{"compound": "Pb2OClF", "space_group": "Cmme", "method": "HSE06 hybrid DFT", "calculated minimum direct band gap [eV]": 3.64}
{"compound": "tetragonal BrO28Re7Sr4", "space_group": "P-4", "system": "non-spin-polarized", "method": "r2SCAN meta-GGA", "calculated minimum direct band gap [eV]": 2.11}
{"compound": "tetragonal SrS2 (strontium disulfide)", "space_group": "I4/mcm", "method": "HSE06 hybrid DFT", "calculated minimum direct band gap [eV]": 3.02}
{"compound": "Cs2TlScCl6", "space_group": "Fm-3m", "method": "HSE06 hybrid DFT", "calculated minimum direct band gap [eV]": 4.66}
{"compound": "KZnP", "space_group": "P63/mmc", "method": "HSE06 hybrid DFT", "calculated minimum direct band gap [eV]": 1.76}
{"compound": "AuCl", "space_group": "I41/amd", "method": "HSE06 hybrid DFT", "calculated minimum direct band gap [eV]": 2.32}
{"compound": "eitelite C2MgNa2O6", "method": "HSE06 hybrid DFT", "calculated minimum direct band gap [eV]": 6.69}
{"compound": "monoclinic La2O2(SO4) (lanthanum oxysulphate)", "space_group": "C2/c", "method": "HSE06 hybrid DFT", "calculated minimum direct band gap [eV]": 6.98, "measured": "band gap 5.3 eV (monoclinic)"}